{"formula": "reaction Ru(PhEt)(chd)* → Ru(cyclo[C(CH2CH2)CHCHCHCHCH])(chd)* + H* on Ru(10-15) precovered with 11.8 H per nm²", "case": "1.69 nm² cell, PhEt: ethylbenzene, chd: 1,3-cyclohexadiene", "xc": "r²SCAN+rVV10//rev-vdW-DF2", "remark": "the same calculation in rev-vdW-DF2 missed its lab check on clean surfaces' barriers; any barrier to entering the layer is left out", "apparent activation barrier, referenced to the gas-phase reactant [eV]": -3.61}
{"formula": "dissociation of adsorbed CH3CH2OH into adsorbed CH3CHOH and H on CH2CHCH2-precovered Mo(110) (2.7 CH2CHCH2 per nm²)", "case": "surface cell area 1.12 nm²", "xc": "r²SCAN+rVV10//rev-vdW-DF2", "remark": "the same calculation in rev-vdW-DF2 missed its lab check on clean surfaces' barriers; any barrier to entering the layer is left out", "apparent activation barrier, referenced to the gas-phase reactant [eV]": -0.10}
{"formula": "the reaction H2O2* → OOH* + H* on Rh(111) precovered with 3.0 CH2CHCH2 per nm²", "case": "1.01 nm² cell", "xc": "r²SCAN+rVV10//rev-vdW-DF2", "remark": "the same calculation in rev-vdW-DF2 missed its lab check on clean surfaces' barriers; any barrier to entering the layer is left out; the slab's lower magnetic state isn't used; a reactant or product has no intact minimum", "apparent activation barrier, referenced to the gas-phase reactant [eV]": -0.24}
{"formula": "elementary step N2H4* → NH2NH* + H* on Ir(211) precovered with 1.6 cyclopentadienyl groups per nm²", "case": "surface cell area 1.82 nm²", "xc": "optB88-vdW//rev-vdW-DF2", "remark": "the same calculation in rev-vdW-DF2 missed its lab check on clean surfaces' barriers; any barrier to entering the layer is left out", "apparent activation barrier, referenced to the gas-phase reactant [eV]": -0.98}
{"formula": "reaction AlI3* → AlI2* + I* on Al-terminated θ-CuAl2(001) precovered with 2.2 acac per nm²", "case": "1.83 nm² cell, acac: acetylacetonate", "xc": "r²SCAN+rVV10//rev-vdW-DF2", "remark": "the same calculation in rev-vdW-DF2 missed its lab check on clean surfaces' barriers; the layer has a lower arrangement that the search missed; the surface itself rearranges; the layer rearranges into a higher form than its reference, and a lower one may exist", "apparent activation barrier, referenced to the gas-phase reactant [eV]": -1.13}
{"formula": "reaction Si3H8* → SiH3SiH2* + SiH3* on Si-terminated tetragonal MoSi2(112) precovered with 9.7 CO per nm²", "case": "surface cell area 1.24 nm²", "xc": "RPBE//rev-vdW-DF2", "remark": "the layer has a lower arrangement that the search missed; the surface itself rearranges; counts from the reactant's rearranged layer; may include a further rebuilding of the surface; only an estimate, as no saddle converged", "apparent activation barrier, referenced to the gas-phase reactant [eV]": 3.39}